wurtzite aluminum nitride, complex formed by a Ti atom occupying an Al lattice site and a Ga atom occupying an Al lattice site, charge 0, spin 1/2, about C1 symmetry, nucleus: Al with 4 N at 1.87 to 1.90 Å, 3.15 Å from the atom with the most spin / HSE / ²⁷Al quadrupolar coupling constant 1.80 MHz / nuclear quadrupole coupling asymmetry η 0.68 / site spin magnetisation (Voronoi-cell integration) 0.004 electrons / Ns↑ − Ns↓ in the atom's PAW sphere 0.001 electrons / p-projected spin magnetization within the atom's PAW sphere 0.002 electrons
corundum (aluminum oxide), Mo atom occupying an Al lattice site, charge 0, spin 3/2, about C3 symmetry, nucleus: Al with 6 O at 1.84 to 1.97 Å, 2.84 Å from the atom with the most spin, mean of 3 alike / DD-PBE0 on HSE06 geometries / ²⁷Al quadrupolar coupling constant -1.93 MHz / site spin magnetisation (Voronoi-cell integration) 0.004 electrons